Calculated properties

dissociative ionization of gaseous Hf(OH) by electron impact yielding Hf⁺ + OH + 2 e⁻ was studied in ωB97M-V//ωB97X-D3(BJ) (remark: not checked against measurements; spin-contaminated; an atom's spin-orbit lowering may be too small), where its thermochemical threshold energy at 0 K equals 12.10 eV.

Pca2₁ ZrO2 with 3.12% Mg on cation sites, compensated by vacancies on 1.56% of O sites (film orientation (001), biaxial strain +2%, one Zr31MgO63 SQS, switching path: uniform, via tetragonal) was studied in r²SCAN+rVV10 (remark: the band's highest image may be no saddle; the tetragonal structure is no minimum here, so the path may pass by others), where its volume per cation site (at the transition state) equals 34.86 Å³ and its computed band gap (at the transition state) equals 4.36 eV.

Within r²SCAN+rVV10, h-BN-like AlN with 16.7% In substitution on the cation sublattice, layers constrained to be planar (-3% biaxial strain relative to the wurtzite phase's (0001) plane, one Al40In8N48 SQS cell) is found to have an effective coordination number of Al of 3.4, a mean bond length of Al of 1.802 Å, an effective coordination number of In of 3.2, a mean bond length of In of 2.027 Å, an effective coordination number of N of 3.2 and a mean bond length of N of 1.820 Å.

Pca2₁ HfO2 with 6.25% Ce on the cation sites (one Hf30Ce2O64 quasi-random supercell as a single-domain (001) film, equibiaxial strain of -2%, Voigt axes set with 1 on the long axis and 3 on the polarization vector counted from the fluorite structure) was studied in DFT-r2SCAN (remark: not checked against measurements), where its piezoelectric constant e33 equals -0.74 C/m², its piezoelectric constant e31 equals -1.00 C/m², its piezoelectric constant e32 equals -1.43 C/m², its piezoelectric constant e15 equals -0.03 C/m² and its piezoelectric constant e24 equals 0.78 C/m².

An ordered monolayer of the carboxylic acid C13H26O2 (R-COOH → RCOO* + H*, R = dodecyl, H* on a surface anion) on bare (0001)-oriented α-Al2O3 substrate (3.41 molecules/nm², 2 per cell) was studied in rev-vdW-DF2 (remark: not checked against measurements), where its reaction energy per molecule (from the uncoated surface and the gas, negative if favourable) equals -3.22 eV and its reaction energy per area (from the uncoated surface and the gas, negative if favourable) equals -11.0 eV/nm².

Within DFT-r2SCAN, brittle cleavage along a (111) sheet of Ge solutes occupying Al lattice sites in cubic aluminum (Fm-3m) (1 Ge per 4 primitive in-plane unit cells (planar density 3.63 × 10¹⁴ cm⁻²), electrically neutral cell, fracture plane between layers 2.30 Å apart, Ge inside the crystal before fracture) is found to have a Bader charge of Ge of -1.37 e, a shortest Ge-Al distance of 2.82 Å and an expansion normal to the sheet of 0.00 Å.

Within RPBE on r²SCAN+rVV10 geometries, a short-circuited metal-insulator-metal stack (metal: Al(111), insulator: wurtzite Al0.67Sc0.33N(0001)) (8 cation planes thick, ordered alloy with zigzag chains of the rarer cation, fcc Al strained to fit the film, abrupt single-domain model, with 1 N removed and 1 O added for each outermost cation at its top interface, polarized toward the top interface) (remark: the same calculation in HSE06 missed its lab check; an electrode reconstructed; carriers spilled into the film in r2SCAN+rVV10, so barriers and fields reflect a pinned band edge, not the interface) is found to have an electron barrier (interface that the polarization points away from) of 0.60 eV, an electron barrier (interface that the polarization points toward) of -0.45 eV, a hole barrier (interface that the polarization points away from) of 2.06 eV and a hole barrier (interface that the polarization points toward) of 3.11 eV.

Within optB86b-vdW, monolayer InSe on a polar monolayer of α-In2Se3 (1×1 on 1×1 cells, the polar layer strained to fit, the polar layer's dipole away from InSe, which lies on its sixfold side) (remark: not checked against measurements) is found to have a valence band offset (InSe's edge minus the polar layer's) of 0.350 eV and a valence band edge of InSe relative to the vacuum below the polar layer of -4.901 eV.